Computed values

Calculations on AlGa5Rh6 [Immm] with r2SCAN meta-GGA yield a Bader partial charge averaged over Rh sites of -0.89 e, a Bader partial charge averaged over Ga sites of 0.66 e and a Bader partial charge averaged over Al sites of 2.06 e.
Calculations on C6H10N4O4 [P-1] with r2SCAN+rVV10 shifted to the HSE06 gap yield a RI at 589 nm (vibration direction 31° from a) of 1.48, a n(589 nm) at 9° from the b axis of 1.81 and a refractive index at 589 nm at 19° to the c axis of 2.01.